Computed values

r2SCAN+rVV10 predicts that a fcc Cu (111)/hexagonal MoSe2 (0001) stack (remark: this method failed a lab check: work of separation) has a work of separation W_sep of 0.935 J/m2.

r2SCAN+rVV10 predicts that a hexagonal Cd (0001)/cubic SrTl (111) stack has a work of separation W_sep of 1.25 J/m2, a shortest nearest-neighbor distance across the interface of 3.08 angstrom and a contact potential difference of 0.430 eV.

r2SCAN+rVV10 gives an orthorhombic CaCl2 (100)/hexagonal BeO (11-20) stack, lattice match 2 a work of separation W_sep of 0.307 J/m2, a shortest nearest-neighbor distance across the interface of 2.07 angstrom and an interfacial dipole energy of 1.25 eV.

r2SCAN+rVV10 gives a tetragonal YSi2 (103)/trigonal CaMg2Sb2 (0001) stack (remark: this method failed a lab check: work of separation) a work of separation W_sep of 0.762 J/m2.

r2SCAN+rVV10 gives Pmc21 AlGaN2(100) [wurtzite (11-20)] on F-43m AlP(110) a work of separation W_sep of 1.62 J/m2, a shortest nearest-neighbor distance across the interface of 1.79 angstrom and an interfacial dipole energy of -0.730 eV.

r2SCAN+rVV10 with HSE06 band edges predicts that the tetragonal BaTe3 (100)/rhombohedral RbPrSe2 (10-11) heterojunction, lattice match 2 (remark: 4f levels left out) has a valence band discontinuity ΔEv (positive if higher in BaTe3) of 0.495 eV and a conduction band discontinuity ΔEc (positive if higher in BaTe3) of -0.637 eV.

r2SCAN meta-GGA predicts that Ti2GeC MAX phase in P6_3/mmc, #194 has a volumetric mass density of 5.63 g/cm3, a decomposition energy (negative if stable) of -3 meV/atom, a cohesive energy of 6.10 eV per atom and a N(EF) of 0.39 per eV per atom. Experiment gives Ti2GeC (P63/mmc) a density of 5.68 g/cm³ (theoretical density from lattice parameters).

r2SCAN+rVV10 predicts that a cubic NbN (100)/tetragonal LaOCl (001) stack (remark: this method failed a lab check: work of separation) has a work of separation W_sep of 0.394 J/m2.

r2SCAN+rVV10 gives a monoclinic ZrTe3 (10-1)/hexagonal MoN (10-11) stack, lattice match 3 a work of separation W_sep of 1.70 J/m2, a shortest nearest-neighbor distance across the interface of 2.69 angstrom and a contact potential difference of 0.778 eV.

r2SCAN+rVV10 predicts that a β-BaO2H2 (001)/cubic AlP (111)A stack has a work of separation W_sep of 1.52 J/m2, a shortest nearest-neighbor distance across the interface of 1.87 angstrom and an interfacial dipole energy of -3.22 eV.

r2SCAN+rVV10 predicts that PbI2 on Mo0.25W0.75Se2 has an interfacial binding energy (Eb) of 11.9 meV Å⁻², a d_interlayer of 3.63 angstrom and an interface dipole potential step of -0.0477 eV.

r2SCAN+rVV10 gives an α-W (110)/polar orthorhombic ZrO2 (110) stack, lattice match 2 a shortest nearest-neighbor distance across the interface of 2.01 angstrom and an interfacial dipole energy of 2.16 eV.

r2SCAN+rVV10 predicts that a NaCl-type ThSe (100)/hexagonal InGaO3 (11-20) stack has a shortest nearest-neighbor distance across the interface of 2.21 angstrom and an interfacial dipole energy of -0.849 eV.

r2SCAN+rVV10 gives a hexagonal BaAg5 (10-10)/CsCl-type PrMg (100) stack a work of separation W_sep of 2.11 J/m2, a shortest nearest-neighbor distance across the interface of 2.89 angstrom and a contact potential difference of 1.55 eV.

r2SCAN+rVV10 gives a cubic antiperovskite Sr3BiN (110)/tetragonal CuInSe2 (101) stack a work of separation W_sep of 0.994 J/m2, a shortest nearest-neighbor distance across the interface of 2.08 angstrom and an interfacial dipole energy of -3.24 eV.

r2SCAN+rVV10 gives a rhombohedral AgScO2 (01-12)/tetragonal SnO2 (100) stack, lattice match 2 a work of separation W_sep of 1.20 J/m2, a shortest nearest-neighbor distance across the interface of 2.07 angstrom and an interfacial dipole energy of -1.48 eV.

r2SCAN+rVV10 gives the Al3Sc (111)–LaOCl (001) interface a vertical distance across the interface of 2.88 angstrom.

r2SCAN+rVV10 with HSE06 band edges predicts that the α-GaF3 (10-14)/cubic Ag2O (100) heterojunction has a valence band discontinuity ΔEv (positive if higher in GaF3) of -4.84 eV and a conduction band discontinuity ΔEc (positive if higher in GaF3) of 1.89 eV.

r2SCAN+rVV10 with HSE06 band edges gives Pnma NiGe(101) on P42/nmc Zn3P2(101) (remark: this method failed a lab check: a barrier's change between two metals on one substrate) a barrier height ΦBn of 0.551 eV and a barrier height ΦBp of 0.620 eV.

r2SCAN+rVV10 gives a cubic RuAl (100)/rhombohedral NaLuS2 (0001) stack, lattice match 4 (remark: this method failed a lab check: work of separation) a work of separation W_sep of 0.899 J/m2.

r2SCAN+rVV10 with HSE06 band edges predicts that the rutile-type CoF2 (101)/anticotunnite Cs2S (101) heterojunction has a valence band discontinuity ΔEv (positive if higher in CoF2) of -2.89 eV and a conduction band discontinuity ΔEc (positive if higher in CoF2) of -1.14 eV.

r2SCAN+rVV10 predicts that a monoclinic HfO2 (10-1)/trigonal La2O2Se (01-11) stack has a work of separation W_sep of 1.38 J/m2, a shortest nearest-neighbor distance across the interface of 2.08 angstrom and an interfacial dipole energy of 1.19 eV.

r2SCAN+rVV10 gives P4/nmm BiOBr(001) on P-31m BaSb2O6(10-12) a work of separation W_sep of 0.319 J/m2, a shortest nearest-neighbor distance across the interface of 3.09 angstrom and an interfacial dipole energy of -0.429 eV.

HSE06 with spin-orbit coupling where it matters, averaged at 300 K, over all directions predicts that chalcopyrite CdSiAs2 in I-42d, #122 has an average hole effective mass (HSE06) of 0.29 mₑ.